DFT results

Al_Si substitution in the Ru(0001)/amorphous SiO$_{2}$/Ru(0001) sandwich containing 1.1 extra O per nm², 2.6 Å off the electrode's outermost plane at interface 1, site: 4 O, 10.5×10¹³ per cm²
functional: LAK
remark: one site in one model; not checked against measurements
formation energy at the electrode's Fermi level (against fcc Al and Si): -0.57 eV